Compound & Space group & Case & Theory & Remark & Result \\
\hline
MgRuAs (magnesium ruthenium arsenide) & P4/nmm, No. 129 & - & HSE06 & - & near-Fermi-level density of states (DOS, window half-width ≈ 0.4 eV) 0.391 states/eV per atom \\
ZrNb4VN6 & R3 & - & PBEsol+DMFT & - & largest lasting magnetic moment of any d shell in the paramagnetic regime 0.310 μB; largest instantaneous d-shell magnetic moment 1.708 μB \\
Cu4HfZrSe6 & Pm & - & mBEEF & doubtful: it includes the strain energy of another functional's geometry & formation energy per atom -0.76 eV per atom \\
Zr-Pd-Ag compound ZrPdAg & I4mm, No. 107 & (110) surface, d$_{slab}$ = 12.3 Å & r2SCAN+SOC & - & E$_{surf}$ 1.49 J m⁻² \\